Calculated properties

optPBE-vdW run on tetragonal Sr4BiP2 (I-42d), Pb_Bi defect, substitution level 1/4 finished: density of states within about 0.4 eV of the Fermi energy = 0.659 states/eV per atom
r2SCAN+rVV10 run on tetragonal ScIr2NiB (P4/mmm), neutral Ni_Sc defect, supercell of 30 atoms finished: density of states within about 0.4 eV of the Fermi energy = 0.464 states/eV per atom, spin polarization P close to the Fermi level = -16.49 %, net magnetic moment of the simulation cell (spin only) = 2.527 Bohr magnetons, maximum spin magnetic moment on a single atom = 1.441 Bohr magnetons
HSEsol run on hexagonal Zr5AlSb3 (P6_3/mcm) finished: density of states within about 0.4 eV of the Fermi energy = 0.372 states/eV per atom
MS-PBEl run on tetragonal Hf5Te4 (I4/m), Se_Te defect, substitution level 1/12 finished: density of states within about 0.4 eV of the Fermi energy = 0.560 states/eV per atom
BEEF-vdW run on tetragonal In3NSb2 (I-4m2), neutral V_In defect (next to 4 Sb), supercell of 30 atoms finished: density of states within about 0.4 eV of the Fermi energy = 0.296 states/eV per atom
HSE06 run on monoclinic NiCu8Al3 (C2), Au_Cu defect (site 5 of 5), substitution level 1/32 finished: density of states within about 0.4 eV of the Fermi energy = 0.269 states/eV per atom
PBEsol run on orthorhombic YFeAl4 (Pmma), Ti_Y defect, substitution level 1/4 finished: density of states within about 0.4 eV of the Fermi energy = 0.486 states/eV per atom
r²SCAN run on Ru4Co5Ir3 (C2) finished: density of states within about 0.4 eV of the Fermi energy = 1.189 states/eV per atom, formation energy referenced to the Immm phases of RuCo2 and RuIr2 = -10.00 meV per atom
HSE06 run on tetragonal Cs2NbClI5 (I4mm), neutral V_Cl defect, supercell of 36 atoms finished: density of states within about 0.4 eV of the Fermi energy = 0.332 states/eV per atom
r2SCAN+rVV10 run on rhombohedral BaNi4O8 (R-3m), Br_Ni defect (site 2 of 2), substitution level 1/8 finished: density of states within about 0.4 eV of the Fermi energy = 0.373 states/eV per atom, spin polarization P close to the Fermi level = 35.50 %, net magnetic moment of the simulation cell (spin only) = 5.245 Bohr magnetons, maximum spin magnetic moment on a single atom = 1.648 Bohr magnetons
r²SCAN run on Zr5InPb3 (P63/mcm) finished: density of states within about 0.4 eV of the Fermi energy = 0.640 states/eV per atom
WC run on rhombohedral RhPt3Sb8 (R-3), neutral V_Pt defect, supercell of 24 atoms finished: density of states within about 0.4 eV of the Fermi energy = 0.446 states/eV per atom
PBEsol run on trigonal MnIr3Al2 (P-3m1), Hg_Al defect, substitution level 1/12 finished: density of states within about 0.4 eV of the Fermi energy = 0.398 states/eV per atom, spin polarization P close to the Fermi level = 67.67 %, maximum spin magnetic moment on a single atom = 3.381 Bohr magnetons
vdW-DF-cx run on tetragonal Y2Pt4Al3Ge (P-4m2), neutral Al_Pt defect (site 2 of 3), supercell of 30 atoms finished: density of states within about 0.4 eV of the Fermi energy = 0.452 states/eV per atom
PBEsol run on tetragonal FeIr2Zn (P4/mmm), Mn_Ir defect, substitution level 1/16 finished: density of states within about 0.4 eV of the Fermi energy = 0.905 states/eV per atom, spin polarization P close to the Fermi level = -0.44 %, maximum spin magnetic moment on a single atom = 3.028 Bohr magnetons
HSE06 run on orthorhombic ZrTi2Ir2RhIn3 (Amm2) (remark: doubtful: the average over energy may be far from the value at the Fermi level itself, and can even change the other way) finished: density of states within about 0.4 eV of the Fermi energy = 0.242 states/eV per atom
HSE06 run on monoclinic zirconium disilicide (ZrSi2) (C2/c), vanadium substituting for Zr, substitution level 1/10 finished: density of states within about 0.4 eV of the Fermi energy = 0.257 states/eV per atom
HSE06 run on orthorhombic Ti3Mo2Si3 (Amm2), neutral V_Ti defect (8-fold site), supercell of 32 atoms finished: density of states within about 0.4 eV of the Fermi energy = 0.508 states/eV per atom
r²SCAN run on tetragonal La2Pt3Zn4In (P-4m2), neutral Pt_Zn defect (site 2 of 3), supercell of 30 atoms finished: density of states within about 0.4 eV of the Fermi energy = 0.497 states/eV per atom
HSE06 run on hexagonal TaW2MoP4 (P-6m2), S_P defect (next to 3 Ta and 3 W), substitution level 1/16 finished: density of states within about 0.4 eV of the Fermi energy = 0.328 states/eV per atom
AM05 run on monoclinic Cu4Te2S (P2_1/m), neutral N_i defect, supercell of 28 atoms finished: density of states within about 0.4 eV of the Fermi energy = 0.475 states/eV per atom
PBEsol run on tetragonal Sr3Sn4Sb (I4/mcm), K_Sr defect (11-fold site), substitution level 1/12 finished: density of states within about 0.4 eV of the Fermi energy = 0.517 states/eV per atom
BEEF-vdW run on 6R-TaS2 (R3m), Ti substituting for Ta (site 1 of 2), 1 in 8 (remark: doubtful: the cells may differ in a second way, such as a distortion that only some of them made, so their differences needn't come from the stated change) finished: density of states within about 0.4 eV of the Fermi energy = 0.498 states/eV per atom
rVV10 run on orthorhombic UNi2Al3 (Cmmm), neutral Ni_U defect, supercell of 36 atoms finished: density of states within about 0.4 eV of the Fermi energy = 0.970 states/eV per atom, spin polarization P close to the Fermi level = 8.92 %, net magnetic moment of the simulation cell (spin only) = 1.658 Bohr magnetons, maximum spin magnetic moment on a single atom = 1.734 Bohr magnetons
r²SCAN run on C15 TaCo2 (Fd-3m) finished: density of states within about 0.4 eV of the Fermi energy = 1.010 states/eV per atom, spin polarization P close to the Fermi level = 4.98 %, maximum spin magnetic moment on a single atom = 1.459 Bohr magnetons
r²SCAN run on Mn3SnN (Pm-3m), S substituting for N, 1 in 7 finished: density of states within about 0.4 eV of the Fermi energy = 0.651 states/eV per atom, spin polarization P close to the Fermi level = -54.25 %, net magnetic moment of the simulation cell (spin only) = 71.69 Bohr magnetons, maximum spin magnetic moment on a single atom = 3.325 Bohr magnetons
SG4 run on Mg3Pt12Ge (P4/mmm), Cd substituting for Mg (site 1 of 2), 1 in 6 finished: density of states within about 0.4 eV of the Fermi energy = 0.703 states/eV per atom
optPBE-vdW run on cubic SrYIr4 (F-43m), Ba_Sr defect, substitution level 1/4 finished: density of states within about 0.4 eV of the Fermi energy = 0.817 states/eV per atom
PBEsol run on cubic RuPtAgAl (F-43m) finished: density of states within about 0.4 eV of the Fermi energy = 0.883 states/eV per atom
PBEsol run on tetragonal Ra2VNbO6 (I4/mmm), Gd_Ra defect, substitution level 1/6 (remark: not the ground state; doubtful) finished: density of states within about 0.4 eV of the Fermi energy = 0.531 states/eV per atom, net magnetic moment of the simulation cell (spin only) = 12.53 Bohr magnetons
HSE06 run on rhombohedral Hf2V3Rh (R-3m), neutral v_V defect, supercell of 24 atoms finished: density of states within about 0.4 eV of the Fermi energy = 0.665 states/eV per atom
SCAN+rVV10 run on tetragonal Ti8CN4 (P-4m2) finished: density of states within about 0.4 eV of the Fermi energy = 0.513 states/eV per atom